Computed values

An O atom (bonded to 1 Ti at 1.74 Å, 1 Al at 1.97 Å and 1 In at 2.44 Å; bonded to the added Ti; 0.7 Å into the amorphous In3GaZn2O8 from the interface) at Ti on In's site with added H (charge +2; 1.9 Å into the amorphous In3GaZn2O8 from the interface) in a stack of a-Al2O3 on a-In3GaZn2O8 was studied in HSE06 (remark: one small model of the interface), where its ground-state IAO charge of O equals -0.70 e.
Within HSE06, an O atom (bonded to 2 Si at 1.61 to 1.62 Å with an angle of 138°; 3.8 Å from the defect's centre; 0.3 Å into the Si from the interface) at C on Si's site with added H (charge 0; spin moment 1 μB; 3.7 Å into the Si from the interface) in a stack of SiO2 on (001) silicon (remark: one small model of the interface) is found to have a ground-state IAO charge of O of -0.93 e.
Within HSE06, an O atom (bonded to 4 Hf at 2.05 to 2.37 Å; 2.3 Å from the defect's centre; 2.4 Å into the amorphous HfO2 from the interface) at interstitial H (charge -1; 3.5 Å into the amorphous HfO2 from the interface) in a stack of a-HfO2 on a-Al2O3 (remark: one small model of the interface; includes a wider rearrangement of the stack) is found to have a ground-state IAO charge of O of -0.78 e.
Within HSE06, an O atom (bonded to 1 Si at 1.66 Å, 1 Al at 1.84 Å and 1 Zr at 2.24 Å; bonded to the added Al; 0.1 Å into the orthorhombic Hf0.5Zr0.5O2 from the interface) at an O vacancy with 2 Al in place of Zr and Hf beside it (charge 0; 1.2 Å into the orthorhombic Hf0.5Zr0.5O2 from the interface) in a stack of orthorhombic-phase (100) Hf0.5Zr0.5O2 on top of a-SiO2 (remark: one small model of the interface; the alloy is an ordered stand-in) is found to have a ground-state IAO charge of O of -0.88 e.